Computed values

According to rev-vdW-DF2, TiBr₄ on clean Rh(111) (adsorbed without dissociation, 1.01/nm²) (remark: partly dissociated, with a bond stretched by over 18%) has a shortest bond from adsorbate Ti to surface Rh of 2.21 Å.